Simulation summary

DFT (r2SCAN) run on K2Pt (Fm-3m, #225) finished: formation energy from the elements = 0.0 eV/atom
PET-OMAD-S (machine-learned potential) run on Pd2Al (Pnma, #62) finished: formation energy from the elements = -0.8 eV/atom
DFT (r2SCAN) run on BaSrRu2O6 (P63/mmc) finished: formation energy from the elements = -2.0 eV/atom
DFT (LDA) run on Cu9Al2In (Immm, #71) (remark: doubtful: it includes the strain energy of another functional's geometry) finished: formation energy from the elements = -0.1 eV/atom
rev-vdW-DF2 run on ordered Sn0.625Ge0.375P (Cm, #8) finished: formation energy from the elements = 0.1 eV/atom
DFT (r2SCAN) run on K4InBr4Cl (I4/m, #87) finished: formation energy from the elements = -1.8 eV/atom
DFT (LDA) run on CaSn2Br6 (C2/m, #12) (remark: doubtful: it includes the strain energy of another functional's geometry) finished: formation energy from the elements = -1.4 eV/atom
DFT (LDA) run on InGa4As2Sb3 (R3m, #160) (remark: doubtful: it includes the strain energy of another functional's geometry) finished: formation energy from the elements = -0.2 eV/atom
DFT (r2SCAN) run on Sc4Zn3Si (R-3m) finished: formation energy from the elements = -0.5 eV/atom
OFR2 run on Hf6N5 (C2/m, #12) (remark: doubtful: it includes the strain energy of another functional's geometry) finished: formation energy from the elements = -1.8 eV/atom
SevenNet-l3i5 (machine-learned potential) run on Pd2Rh2Ni (Cm, #8) finished: formation energy from the elements = 0.1 eV/atom
vdW-DF2 run on Sr2Mg6Sn3 (P-62m, #189) (remark: doubtful: it includes the strain energy of another functional's geometry) finished: formation energy from the elements = -0.3 eV/atom